Calculated properties

crystal  space group  case  theory  lowest optical-branch frequency at the BZ center (negative for an imaginary mode) [cm-1]
Hf₂CrN₃  Immm  biaxially strained by -0.75% in the (001) plane  GGA-PBEsol  136.0